First-principles data

With r2SCAN, we obtain for a (100) slab of CdSnWO6 in #102 (9.7 Å film) an E_surf of 0.96 J m-2.

Calculations on a (100) slab of Ba2IrO4 in #139 (10.0 Å film) with PBEsol yield an E_surf of 1.00 J m-2.

With LDA, we obtain for a (11-20) slab of RbCdIrCl6 in #149 (6.5 Å film) (remark: doubtful: it includes the strain energy of another functional's geometry) an E_surf of 0.45 J m-2.

Calculations on a (001) slab of NbCoGe in #62 (10.6 Å film) with SevenNet-l3i5 (machine-learned potential) yield an E_surf of 2.05 J m-2.

With HSE06, we obtain for the (11-20) surface of Cd2Zn2Se3Te in R3m (8.4 Å film) an E_surf of 0.27 J m-2.

With EAM (force field), we obtain for a (0001) slab of Fe9PtPd2 in #164 (12.7 Å film) an E_surf of 1.43 J m-2.

Calculations on a (100) slab of LaNi9In2 in #127 (12.3 Å film) with SevenNet-0 (machine-learned potential) yield an E_surf of 1.47 J m-2.

Calculations on the (010) surface of PdCo3SiGe3 in Cm (7.1 Å film) with HSE12s (remark: doubtful: it includes the strain energy of another functional's geometry) yield an E_surf of 1.54 J m-2.

With LDA, we obtain for a (11-20) slab of Nb2CuCS2 in #156 (5.0 Å film) (remark: doubtful: it includes the strain energy of another functional's geometry) an E_surf of 1.68 J m-2.

Calculations on a (10-10) slab of BaLa2Se3 in #164 (3.8 Å film) with AM05 (remark: doubtful: it includes the strain energy of another functional's geometry) yield an E_surf of 1.06 J m-2.

Calculations on the (100) surface of Hf3Si in I-4 (10.8 Å film) with PBEsol yield an E_surf of 2.15 J m-2.

Calculations on the (110) surface of Hf5NbRh4 in P4/mmm (9.3 Å film) with r2SCAN yield an E_surf of 1.81 J m-2.